Calculated properties

Within HSE06 on r2SCAN+rVV10 geometries, a (001)-oriented SrTiO₃/CaTiO₃ perovskite superlattice (1 and 3 cation planes in turn, stress-free) (remark: not checked against measurements) is found to have a total energy minus the combined energy of 0.25 SrTiO₃ and 0.75 CaTiO₃, each in the perovskite structure of 37.2 meV per formula unit.